Calculated properties

| formula | system | method | net charge of the reacting Zr atom from Bader analysis of the transition state [e] | net charge of the reacting N atom from Bader analysis of the transition state [e] | net charge of the reacting O atom from Bader analysis of the transition state [e] | net charge of the reacting H atom from Bader analysis of the transition state [e] |
|---|---|---|---|---|---|---|
| hydroxylated m-ZrO2(-111) with 4.5 bridging OH groups per nm² | reaction O-Zr(NMe2)3* + H2O → O-Zr(NMe2)2(OH)* + HNMe2 (co-reactant's ligand exchange; following O-H* + Zr(NMe2)4 → O-Zr(NMe2)3* + HNMe2; the grafted Zr is bonded to two O of the surface), 1.33 nm² cell | r2SCAN+rVV10 | 2.50 | -1.24 | -1.23 | 0.58 |